DFT results

Within RPBE, the (112̄0) surface of rhombohedral ordered Ga₀.₅Al₀.₅Sb (No. 160) (8.8 Å film) (remark: doubtful: it includes the strain energy of another functional's geometry) is found to have a surface energy of 0.4 J/m2.
The (11-20) surface of Zn2SSe (P3m1) (3.9 Å film) was studied in GGA-PBEsol, where its surface energy equals 0.4 J/m2.
The (110) surface of fcc Ca (Fm-3m) (11.7 Å film) was studied in PET-OMat-S (machine-learned potential), where its surface energy equals 0.5 J/m2.
Within RPBE, the (100) surface of FeAlF5 (Immm) (7.2 Å film) (remark: doubtful: it includes the strain energy of another functional's geometry) is found to have a surface energy of 0.6 J/m2.
The (112̄0) surface of rhombohedral ordered PbSe₀.₅Te₀.₅ (No. 166) (6.7 Å film) was studied in LAK (remark: doubtful: it includes the strain energy of another functional's geometry), where its surface energy equals 0.5 J/m2.
Within MACE-MPA-0 (machine-learned potential), the (100) surface of Ru5Rh2 (C2/m) (8.8 Å film) is found to have a surface energy of 2.6 J/m2.
The (110) surface of GeAlAsSe (P4/mmm) (11.0 Å film) was studied in GGA-PBE (remark: doubtful), where its surface energy equals 0.2 J/m2.
Within PBE+D3(BJ), the (110) surface of GaP (11.6 Å film) (remark: doubtful: it includes the strain energy of another functional's geometry) is found to have a surface energy of 1.1 J/m2. Experimentally, the (110) surface of GaP (F-43m) has a surface energy of 1.9 J/m² (zinc-blende, (110) face).
Within r²SCAN, the (111) surface of simple cubic Ge (7.7 Å film) is found to have a surface energy of 0.7 J/m2. In experiments on Ge (Fd-3m), the surface energy is 1.06 J/m² ((111) face, specific surface energy of cleavage plane, near liquid nitrogen temperature).
Within r²SCAN, the (001) surface of trogtalite (CoSe₂) (8.8 Å film) (remark: doubtful: it includes the strain energy of another functional's geometry) is found to have a surface energy of 0.4 J/m2.
The (010) surface of monoclinic TaW (No. 10) (20.4 Å film) was studied in EAM (force field), where its surface energy equals 2.3 J/m2.
Within CHGNet 0.3.0 (machine-learned potential), the (100) surface of tetragonal Sr₂MgWO₆ (11.0 Å film) is found to have a surface energy of 1.1 J/m2.
The (100) surface of tetragonal HfSiO₄ (No. 113) (9.0 Å film) was studied in GGA-PBEsol, where its surface energy equals 0.6 J/m2.
Within GGA-PBEsol, the (111) surface of δ-TiH₂ (12.8 Å film) (remark: doubtful: it includes the strain energy of another functional's geometry) is found to have a surface energy of 1.6 J/m2.
The (110) surface of tetragonal LiGaO₂ (No. 123) (8.5 Å film) was studied in MACE-MPA-0 (machine-learned potential), where its surface energy equals 0.2 J/m2.
Within SevenNet-l3i5 (machine-learned potential), the (110) surface of rock-salt SnSe (Fm-3m) (12.6 Å film) is found to have a surface energy of 0.2 J/m2.